Compound	Space group	System	experiment	Method	Remark	Result
Ti3AlB4	Pmmm	-	-	PBEsol	-	mean density of states in a window of roughly ±0.2 eV centred on EF 0.399 states/eV per atom; arithmetic mean of the Voigt and Reuss shear moduli 183.7 GPa; Young's modulus (Voigt–Reuss–Hill average) 422.8 GPa; Poisson's ratio νH in the Hill approximation 0.151; polycrystalline longitudinal elastic wave velocity vl 10.08 km/s; transverse wave speed cT in a polycrystalline solid 6.463 km/s
La2PdIrIn4	Amm2	-	-	optB88-vdW	-	mean density of states in a window of roughly ±0.2 eV centred on EF 0.662 states/eV per atom
FeIn2Si	P63/mmc	-	-	LDA	-	mean density of states in a window of roughly ±0.2 eV centred on EF 0.573 states/eV per atom; spin polarisation near the Fermi level 40.54 %; largest on-site spin moment 0.932 μB
Nb3Te	Pm-3n	-	-	HSE06	-	mean density of states in a window of roughly ±0.2 eV centred on EF 0.415 states/eV per atom
Al4AsSbBi2	P2/m	at 1 GPa	-	r2SCAN	-	mean density of states in a window of roughly ±0.2 eV centred on EF 0.418 states/eV per atom
Sr2Zn3Al5	P-4m2	-	-	PBEsol	doubtful	mean density of states in a window of roughly ±0.2 eV centred on EF 0.314 states/eV per atom
Pb2CGe	P63mc	-	-	HSE06	-	mean density of states in a window of roughly ±0.2 eV centred on EF 0.251 states/eV per atom
SrAlSi	I41md	-	-	OFR2	-	mean density of states in a window of roughly ±0.2 eV centred on EF 0.418 states/eV per atom
CdCo2O3	P3m1	-	-	AM05+U	not the ground state	mean density of states in a window of roughly ±0.2 eV centred on EF 0.032 states/eV per atom; spin polarisation near the Fermi level 94.79 %; largest on-site spin moment 2.708 μB
Ni7Cu	Fm-3m	on the lattice of Ni7Ag	-	SCAN	-	mean density of states in a window of roughly ±0.2 eV centred on EF 1.135 states/eV per atom; spin polarisation near the Fermi level -76.84 %; largest on-site spin moment 0.823 μB
RuIrGa2	Fm-3m	-	-	WC	-	mean density of states in a window of roughly ±0.2 eV centred on EF 0.347 states/eV per atom
RhSi2	Fm-3m	-	-	HISS	-	mean density of states in a window of roughly ±0.2 eV centred on EF 0.270 states/eV per atom; average vF 10.51 10⁵ m/s; arithmetic mean of the Voigt and Reuss shear moduli 14.38 GPa; Young's modulus (Voigt–Reuss–Hill average) 42.07 GPa; single-crystal elastic constant C11 196.2 GPa; single-crystal elastic constant C12 186.0 GPa
MgLaPtGe2	I-4m2	-	-	PBEsol	-	mean density of states in a window of roughly ±0.2 eV centred on EF 0.250 states/eV per atom; arithmetic mean of the Voigt and Reuss shear moduli 57.77 GPa; Young's modulus (Voigt–Reuss–Hill average) 145.8 GPa; single-crystal elastic constant C11 165.7 GPa; single-crystal elastic constant C12 64.24 GPa; single-crystal elastic constant C13 71.26 GPa
Ba2LuPdO6	Fm-3m	-	-	rev-vdW-DF2	-	mean density of states in a window of roughly ±0.2 eV centred on EF 0.951 states/eV per atom
Si5GeSn4	R3m	at 2 GPa	-	r2SCAN	-	mean density of states in a window of roughly ±0.2 eV centred on EF 0.019 states/eV per atom
ε-Mn4N	-	at 3 GPa	Mn4N (Pm-3m) at ambient pressure: ordered moment = 3.7 μB (for Mn, 300 K, corner Mn site, neutron diffraction)	mBEEF	-	mean density of states in a window of roughly ±0.2 eV centred on EF 0.893 states/eV per atom; spin polarisation near the Fermi level -67.33 %; largest on-site spin moment 3.904 μB